orthorhombic Bi3NF6 in #57 / r²SCAN / electrons per atom (filled shells, Bi 6s): 1.9 / band centre from the valence band top (filled shells, Bi 6s): -8.05 eV / electrons per atom (filled shells, Bi 6p): 1.2 / band centre from the valence band top (filled shells, Bi 6p): -3.53 eV / electrons per atom (filled shells, N 2p): 4.2 / band centre from the valence band top (filled shells, N 2p): -1.71 eV
Cs2InCrF6 in Fm-3m / r²SCAN+U / electrons per atom (filled shells, Cr 3d): 3.9 / band centre from the valence band top (filled shells, Cr 3d): -2.28 eV / electrons per atom (filled shells, F 2p): 5.7 / band centre from the valence band top (filled shells, F 2p): -3.85 eV